Ga7Hg4InO16 (C2/m) was studied in r²SCAN+rVV10, where its shear modulus μ equals 48 GPa and its E equals 133 GPa.
LaORuSi (P4/nmm) was studied in DFT (PBEsol), where its shear modulus μ equals 47 GPa and its E equals 123 GPa.
Within r²SCAN+rVV10, Ba2LaN2Br (P-3m1) is found to have a shear modulus μ of 31 GPa and an E of 79 GPa.
Within r2SCAN meta-GGA, B10GaW2Zr4 (P-6m2) is found to have a shear modulus μ of 191 GPa and an E of 454 GPa.
Within r2SCAN meta-GGA, Ga2NTi5 (I4/mmm) is found to have a shear modulus μ of 66 GPa and an E of 172 GPa.
Within r2SCAN meta-GGA, O3Y2 (R-3c) is found to have a shear modulus μ of 67 GPa and an E of 174 GPa. Measurements on O3Y2 (Ia-3) find a shear modulus of 67 GPa and a Young's modulus of 170 GPa (ceramic).
BW (Fm-3m) was studied in r2SCAN meta-GGA, where its shear modulus μ equals 189 GPa and its E equals 474 GPa. In the lab, BW (β, orthorhombic Bf CrB-type, Cmcm) shows a Young's modulus of 608 GPa.
Within r2SCAN meta-GGA, CaBe2Ge2-type Ir2Si2Y is found to have a shear modulus μ of 71 GPa and an E of 190 GPa.
HfNiSi (Pnma) was studied in r2SCAN meta-GGA, where its shear modulus μ equals 115 GPa and its E equals 286 GPa.
Al3InN4 (I-42m) was studied in r²SCAN+rVV10, where its shear modulus μ equals 107 GPa and its E equals 271 GPa.
Within r2SCAN meta-GGA, Ge2Ni9Ti (P4/mmm) is found to have a shear modulus μ of 95 GPa and an E of 248 GPa.
Within r2SCAN meta-GGA, MgO2V (Fd-3m) is found to have a shear modulus μ of 116 GPa and an E of 286 GPa.